| crystal | space group | system | expt. | functional | remark | result |
|---|---|---|---|---|---|---|
| β-Sn<sub>3</sub>N<sub>4</sub> | - | - | Sn3N4 (γ, spinel, Fd-3m): band gap 1.55 eV | PBE+D3 | - | calculated widest gap near the Fermi level 0.253 eV; calculated gap between filled and empty levels 0.253 eV |
| SnGeSi14 | P-42m | neutral Ge interstitial, 32-atom cell, from the pure elements | - | DFT (LDA) | doubtful: it includes the strain energy of another functional's geometry | formation energy 2.95 eV |